{"compound": "gas-phase reaction Ti(OMe)4 + HF → TiF(OMe)3 + MeOH", "method": "ωB97M-V//PBE0-D3(BJ)", "remark": "not checked against measurements", "reaction enthalpy at 298 K [kJ/mol]": -49.2, "Gibbs energy of reaction at 298 K and 1 bar [kJ/mol]": -54, "Gibbs energy of reaction at 500 K and 1 bar [kJ/mol]": -59, "Gibbs energy of reaction at 700 K and 1 bar [kJ/mol]": -63}
{"compound": "pristine (101̄0) facet of β-phase Si₃N₄", "system": "Hf atom (in Cl2Hf; bonded to 2 Cl, and to 3 N of the surface) of reacted HfCl4 (split into Cl2Hf (on N and Si) and 2 × Cl (on Si)), surface concentration Γ = 0.76 nm⁻²", "method": "PBEsol ΔSCF on r2SCAN+rVV10 geometries", "remark": "not checked against measurements; other products may be lower; less sure, as electrons probably drifted into a level that the hole pulls down; less sure for a transition metal in a compound", "core-level Hf 4f7/2 binding-energy shift (relative to Hf bonded to 4 Cl in gaseous HfCl4) [eV]": -1.38}
{"compound": "gaseous CFBr2I", "system": "name: dibromofluoroiodomethane", "method": "ωB97X-D3(BJ)", "C-F distance [Å]": 1.345, "C-Br distance (center to ligand) [Å]": 1.922, "C-I distance [Å]": 2.126, "Br-C-Br angle [degrees]": 110, "Br-C-F angle [degrees]": 108, "Br-C-I angle [degrees]": 111}
{"compound": "Ru", "system": "vacancy-assisted diffusion of substitutional aluminum on ruthenium sites, path: the lowest for long-range travel", "method": "PBEsol", "remark": "a rival form or path lies close; this method missed its lab check", "lowest principal value of the saddle's elastic dipole less the ground state's orientation average (positive if it expands the crystal) [eV]": -1.9, "middle principal value of the saddle's elastic dipole less the ground state's orientation average (positive if it expands the crystal) [eV]": -0.3, "highest principal value of the saddle's elastic dipole less the ground state's orientation average (positive if it expands the crystal) [eV]": 12.0}